Task: estimate the GGA-PBEsol result for antiperovskite K3OCl.
Answer: cell volume per atom 26.6 Å^3/atom

Q: What does PET-MAD-S 1.6 (machine-learned potential) give for Ca2BiCl (P3m1) (remark: without LO-TO splitting)?
A: The top zone-centre optical mode is 233 cm-1.

Task: estimate the PBE+D3(BJ) result for a sheet of Ga1 Sb1 Se1 Te2 (remark: doubtful: the gap is so narrow that the bands may be crossed or inverted).
Answer: computed E_gap 0.10 eV

Task: estimate the rev-vdW-DF2 result for NbMoN2 (R-3m).
Answer: DOS within ~0.2 eV of EF 0.683 states/eV per atom and mean Fermi speed 5.299 10⁵ m/s